Crystal	Space group	System	Functional	Remark	Result
Ti$_{2}$Co$_{2}$SiGe	P2$_{1}$/m, monoclinic	superlattice with 2/2 periodicity	HSE06 hybrid DFT	-	average volume per atom 13.0 Å³/atom
Ti$_{2}$MoRu$_{4}$Ag	P4/mmm, tetragonal	-	rSCAN	-	near-Fermi-level density of states (DOS, window half-width ≈ 0.4 eV) 0.622 states/eV per atom
LaAlTeSe	Pm, monoclinic	superlattice with 3/3 periodicity	r2SCAN meta-GGA	-	formation enthalpy -1.37 eV/atom
rutile-type ZrO$_{2}$	P4$_{2}$/mnm, tetragonal	-	DFT (PBEsol)	-	m$_{h}$* (harmonic average over directions) 1.943 m_0
ZnCdC$_{2}$N$_{4}$	R$\bar{3}$m, rhombohedral	superlattice with 1/1 periodicity	r2SCAN meta-GGA	-	electron effective mass 0.68 m_0
CaMgSn$_{2}$O$_{6}$	Amm2, orthorhombic	superlattice with 1/1 periodicity	rigid-ion Morse (force field)	-	maximum phonon frequency at Γ (simulation cell) 759.5 cm-1
ordered AgInSe0.5S0.5Te	R3m, #160	(2,2) superlattice	MS-PBEl	doubtful: it includes the strain energy of another functional's geometry	formation enthalpy -0.23 eV/atom
Co$_{2}$Cu$_{2}$NiAg	Amm2, orthorhombic	superlattice with 1/1 periodicity	r2SCAN meta-GGA	doubtful: it relaxed to a cell whose proportions differ from the given one's by over 8%	formation enthalpy 0.25 eV/atom
MoWAg2CuAl3	P4mm, #99	(1,1) superlattice	DFT (PBEsol)	-	average volume per atom 15.0 Å³/atom
InGaSe$_{2}$	-	2D slab, 2L, θ = 180°, Se atop Se	SCAN	doubtful	electron affinity 4.15 eV
SrZrN2	R-3m	-	DFT (PBEsol)	-	average volume per atom 14.2 Å³/atom
B2 MgLi	Pm-3m	-	WC	-	near-Fermi-level density of states (DOS, window half-width ≈ 0.4 eV) 0.412 states/eV per atom